First-principles data

SnAu₇ [Fm3̄m, no. 225] | HSE06 | calculated energy gap: 0.00 eV